Calculated properties

Sr2V3O8(OH) (No. 11) by r²SCAN+U and HSE06 (remark: has imaginary modes) -> electronic permittivity 3.64, refractive index 1.91, birefringence 0.080, reflectance below the gap 0.097, electronic polarisability 21.2 Å³ per formula unit, highest polar longitudinal frequency 3165 cm-1
kalsilite (KAlSiO4) (No. 173) by HSE06 -> electronic permittivity 2.31, refractive index 1.52, birefringence 0.004, reflectance below the gap 0.043, electronic polarisability 7.31 Å³ per formula unit [measured: refractive index = 1.54 (kalsilite, at 589 nm, single listed value), size of the birefringence = 0.005 (kalsilite, at 589 nm)]
Li2EuSiO4 (No. 152) by HSE06 -> electronic permittivity 3.03, refractive index 1.74, birefringence 0.007, reflectance below the gap 0.073, electronic polarisability 8.66 Å³ per formula unit
farringtonite-type Co3(PO4)2 (P21/c) by HSE06 -> electronic permittivity 2.87, refractive index 1.69, birefringence 0.053, reflectance below the gap 0.066, electronic polarisability 14.7 Å³ per formula unit
Gd3Y13O24 (No. 5) by r²SCAN and HSE06 -> electronic permittivity 3.54, ionic permittivity 9.26, refractive index 1.88, birefringence 0.001, reflectance below the gap 0.094, electronic polarisability 66.1 Å³ per formula unit
Co3(AsO4)2 (No. 14) by r²SCAN+U and HSE06 -> electronic permittivity 3.49, ionic permittivity 5.91, refractive index 1.87, birefringence 0.027, reflectance below the gap 0.092, electronic polarisability 16.7 Å³ per formula unit
o-LuFeO3 by r²SCAN+U and HSE06 -> electronic permittivity 5.00, ionic permittivity 19.3, refractive index 2.24, birefringence 0.059, reflectance below the gap 0.146, electronic polarisability 7.48 Å³ per formula unit
YAsP4 (P21/m) by HSE06 -> electronic permittivity 10.9, refractive index 3.30, birefringence 0.181, reflectance below the gap 0.286, electronic polarisability 23.2 Å³ per formula unit
KOH·H2O (P21/c) by HSE06 -> electronic permittivity 2.21, refractive index 1.49, birefringence 0.041, reflectance below the gap 0.038, electronic polarisability 4.21 Å³ per formula unit
Cs2MnV2O6Br2 (No. 35) by r²SCAN+U and HSE06 -> electronic permittivity 3.20, ionic permittivity 9.80, refractive index 1.79, birefringence 0.085, reflectance below the gap 0.080, electronic polarisability 29.2 Å³ per formula unit
Bi2MoO6 (Pca21) by r2SCAN -> electronic permittivity 5.82, ionic permittivity 34.4, refractive index 2.41, birefringence 0.096, reflectance below the gap 0.171, electronic polarisability 18.5 Å³ per formula unit
Nb2VO6 (No. 136) by HSE06 -> electronic permittivity 7.83, refractive index 2.80, birefringence 0.384, reflectance below the gap 0.224, electronic polarisability 17.2 Å³ per formula unit
LaScTeO6 (No. 163) by HSE06 -> electronic permittivity 3.54, refractive index 1.88, birefringence 0.089, reflectance below the gap 0.094, electronic polarisability 13.9 Å³ per formula unit
FeSc2TiO6 (No. 1) by r²SCAN+U and HSE06 -> electronic permittivity 4.65, ionic permittivity 16.4, refractive index 2.16, birefringence 0.053, reflectance below the gap 0.134, electronic polarisability 14.6 Å³ per formula unit
Mn5VO8 (No. 12) by r²SCAN+U and HSE06 (remark: has imaginary modes) -> electronic permittivity 4.65, refractive index 2.16, birefringence 0.033, reflectance below the gap 0.134, electronic polarisability 21.2 Å³ per formula unit, highest polar longitudinal frequency 867 cm-1
ZnSiAsP (No. 24) by r2SCAN -> electronic permittivity 10.2, ionic permittivity 1.71, refractive index 3.19, birefringence 0.028, reflectance below the gap 0.273, electronic polarisability 14.5 Å³ per formula unit
Na2(NH3)3BC3N3 (Cmc21) by HSE06 -> electronic permittivity 2.51, refractive index 1.58, birefringence 0.084, reflectance below the gap 0.051, electronic polarisability 18.5 Å³ per formula unit
CoC4N2H4Cl2 (No. 65) by r²SCAN+rVV10 and HSE06 (remark: has imaginary modes) -> electronic permittivity 3.26, ionic permittivity 1.09, refractive index 1.81, birefringence 0.198, reflectance below the gap 0.082, electronic polarisability 15.0 Å³ per formula unit
Na2MgSi5O12 clinopyroxene by HSE06 -> electronic permittivity 2.68, refractive index 1.64, birefringence 0.014, reflectance below the gap 0.059, electronic polarisability 17.5 Å³ per formula unit
Cu2MgSiTeSe3 (No. 8) by HSE06 -> electronic permittivity 6.84, refractive index 2.61, birefringence 0.124, reflectance below the gap 0.200, electronic polarisability 29.4 Å³ per formula unit
Sr2V3O8 (No. 12) by r²SCAN+U and HSE06 -> electronic permittivity 4.24, ionic permittivity 17.2, refractive index 2.06, birefringence 0.366, reflectance below the gap 0.120, electronic polarisability 21.1 Å³ per formula unit
Ca3Fe2W2O12 (No. 6) by r²SCAN+U and HSE06 (remark: has imaginary modes) -> electronic permittivity 4.91, refractive index 2.22, birefringence 0.008, reflectance below the gap 0.143, electronic polarisability 30.7 Å³ per formula unit, highest polar longitudinal frequency 897 cm-1
GaSe2 (No. 2) by r²SCAN and r²SCAN+rVV10 -> electronic permittivity 6.34, ionic permittivity 3.02, refractive index 2.52, birefringence 0.443, reflectance below the gap 0.186, electronic polarisability 12.2 Å³ per formula unit
MnSbSe2Br (No. 62) by r²SCAN+rVV10 and PBEsol+U -> electronic permittivity 10.2, ionic permittivity 17.0, refractive index 3.19, birefringence 0.623, reflectance below the gap 0.273, electronic polarisability 22.6 Å³ per formula unit